Calculated properties

crystal  space group  method  remark  ΔH_f [eV/atom]  observed
tetragonal BaTiO3  P4mm, no. 99  GGA-PBE  doubtful: it includes the strain energy of another functional's geometry  -3.09  formation enthalpy = -3.4405 eV/atom (298 K)
MgPbO2  Amm2, no. 38  vdW-DF-C09  doubtful: it includes the strain energy of another functional's geometry  -1.75  -